First-principles data

Within r²SCAN, Ge substituting for Al (9-fold site) in PdAl3 (space group Pnma) (1 in 24) is found to have a density of states within about 0.4 eV of the Fermi energy of 0.244 states/eV per atom.
Ba2SnBiO6 (space group Fm-3m) was studied in r²SCAN+SOC, where its density of states within about 0.4 eV of the Fermi energy equals 0.102 states/eV per atom.
The neutral Ir vacancy (V_Ir) (next to 12 Ir) in Ir3Rh (space group P4/mmm) (calculated in a cell of 32 atoms) was studied in r²SCAN+SOC, where its density of states within about 0.4 eV of the Fermi energy equals 1.035 states/eV per atom.
Ba2La2SbAs (space group Cmcm) was studied in r²SCAN, where its density of states within about 0.4 eV of the Fermi energy equals 0.960 states/eV per atom, its Voigt–Reuss–Hill shear modulus equals 17.03 GPa, its E_Hill equals 44.13 GPa, its formation energy referenced to the I4/mmm phases of BaLaSb and BaLaAs equals 15.77 meV atom⁻¹, its Poisson's ratio from the Hill-averaged bulk and shear moduli equals 0.295 and its polycrystalline longitudinal elastic wave velocity v_l equals 3.203 km s⁻¹.
Within r²SCAN+SOC, a Pb dopant on an Al site (Pb_Al) (4-fold site) in Al4Hf2NbC6 (space group R-3m) (1/16 substitution) is found to have a density of states within about 0.4 eV of the Fermi energy of 0.135 states/eV per atom.
Within BEEF-vdW, Ca5Bi3 (space group P6_3/mcm) is found to have a density of states within about 0.4 eV of the Fermi energy of 0.310 states/eV per atom.
CaRh2GaGe (space group I4mm) was studied in PBEsol, where its density of states within about 0.4 eV of the Fermi energy equals 0.407 states/eV per atom.
Within HSE06, ScPd2AgGa2 (space group P-3m1) is found to have a density of states within about 0.4 eV of the Fermi energy of 0.343 states/eV per atom.